First-principles data

| Compound | Case | Method | Total spin population on the Fe atoms [electrons] | Total spin population on the Ga atoms [electrons] | Total spin population on the Li atoms [electrons] | Total spin population on the N atoms [electrons] |
|---|---|---|---|---|---|---|
| gallium nitride (GaN) | (Fe_Ga–Li_Ga) defect complex, charge -2, spin 5/2, about Cs symmetry | PBEsol on HSE06 geometries | 3.80 | 0.18 | 0.01 | 1.01 |